Simulation summary

r2SCAN+rVV10 gives the reaction Si-C + CH3OH → Si-OCH3 + H-C of one molecule with one Si-C bond in organosilicate glass (SiCOH) with CH2 as a quarter of its bridges (modelled as Si32C16O48H32) (at one 1.86 Å bond picked for a low transition state, with the attacked Si bonded to 3 O and 1 C, and the leaving C to 2 H and 2 Si at angles of 108°, 111° and 114° to the bond, in the product) (remark: the glass is a bond-switching model) a r(Si_attacked–C_leaving) of 3.44 Å, a distance between the attacked Si and the O of the molecule of 1.62 Å, an O(molecule)–H(transferred) distance of 2.28 Å and a d(C_leaving–H_transferred) of 1.08 Å. r2SCAN+rVV10 predicts that the reaction Si-C + CH3OH → Si-OCH3 + H-C of one molecule with one Si-C bond in amorphous SiOCN with 11 at.% H (Si40O40N18C10H14 model) (reactant state with the molecule at one bond selected as typical: 1.84 Å long, 1 O and 3 C on the attacked Si, 2 H and 2 Si on the outgoing C, whose other bonds lie at 105°, 109° and 114° to it) (remark: the glass is a bond-switching model) has a r(Si_attacked–C_leaving) of 1.84 Å, a distance between the attacked Si and the O of the molecule of 5.43 Å, an O(molecule)–H(transferred) distance of 0.97 Å and a d(C_leaving–H_transferred) of 5.96 Å.